Simulation summary

Compound; Symmetry; System; Theory; Remark; Exfoliation energy per unit area (HSE06+TS-vdW) [meV/Å²]
SnPO3F; P21/c; scheme: MBD-FI, parts: layers; HSE06+TS (on r²SCAN+rVV10's structures); -; 17.7
Sb(TeO3)Cl; Pnma; scheme: MBD-FI, parts: layers; HSE06+TS (on r²SCAN+D4's structures); -; 28.3
SrPbO2; P21/m; scheme: MBD-FI, parts: layers; HSE06+TS (on r²SCAN+rVV10's structures); -; 43.7
kalicinite (KHCO3); -; scheme: MBD-FI, parts: layers; HSE06+TS (on r²SCAN+rVV10's structures); unreliable with an alkali metal; 88.3
orthorhombic PbS; Cmcm, #63; scheme: MBD-FI, parts: layers; HSE06+TS (on r²SCAN+rVV10's structures); -; 25.4
monoclinic Nb3Te4S2; C2/m, #12; scheme: MBD-FI, parts: layers; HSE06+TS (on r²SCAN+rVV10's structures); -; 35.31
tetragonal Ta2Se; P4/nmm, #129; scheme: MBD-FI, parts: layers; HSE06+TS (on r²SCAN+D4's structures); -; 67.5
rhombohedral Sb2Se2S; R-3m, #166; scheme: MBD-FI, parts: layers; HSE06+TS (on r²SCAN+D4's structures); -; 15.6
monoclinic Pb2ZnO2Cl2; C2/m, #12; scheme: MBD-FI, parts: layers; HSE06+TS (on r²SCAN+rVV10's structures); -; 24.8
rhombohedral AlGeTe; R-3m, #166; scheme: MBD-FI, parts: layers; HSE06+TS (on r²SCAN+rVV10's structures); -; 18.9
MnCrTeO6; P21212; scheme: MBD-FI, parts: layers; HSE06+TS (on r²SCAN+U+rVV10's structures); -; 26.4
HfSe3; P21/m; scheme: MBD-FI, parts: layers; HSE06+TS (on r²SCAN+D4's structures); -; 24.7
1T-TaSe2; P-3m1, #164; scheme: MBD-FI, parts: layers; HSE06+TS (on r²SCAN+rVV10's structures); -; 35.47
hexagonal Cd(OH)Cl; P6_3mc, #186; scheme: MBD-FI, parts: layers; HSE06+TS (on r²SCAN+rVV10's structures); -; 45.8
trigonal Ga2CrTe4; P-3m1, #164; scheme: MBD-FI, parts: layers; HSE06+TS (on r²SCAN+rVV10's structures); -; 18.7
monoclinic CrNbTe5; P2_1/m, #11; scheme: MBD-FI, parts: layers; HSE06+TS (on r²SCAN+rVV10's structures); -; 28.3
CrHfTe4; P2/m; scheme: MBD-FI, parts: layers; HSE06+TS (on r²SCAN+rVV10's structures); -; 24.05
tellurite (TeO2); -; scheme: MBD-FI, parts: layers; HSE06+TS (on r²SCAN+D4's structures); -; 23.4
trigonal InGeTe3; P-31m, #162; scheme: MBD-FI, parts: layers; HSE06+TS (on r²SCAN+rVV10's structures); -; 17.8
beta-FeSe; P4/nmm; scheme: MBD-FI, parts: layers; HSE06+TS (on r²SCAN+rVV10's structures); -; 30.95
Nb3Te2; I4/mmm; scheme: MBD-FI, parts: layers; HSE06+TS (on r²SCAN+D4's structures); -; 57.77
orthorhombic GaTeBr; Pnnm, #58; scheme: MBD-FI, parts: layers; HSE06+TS (on r²SCAN+rVV10's structures); -; 11.9
AlAsO3; R-3; scheme: MBD-FI, parts: layers; HSE06+TS (on r²SCAN+rVV10's structures); -; 21.3
PbCN2; Pnma; scheme: MBD-FI, parts: layers; HSE06+TS (on r²SCAN+rVV10's structures); -; 22.1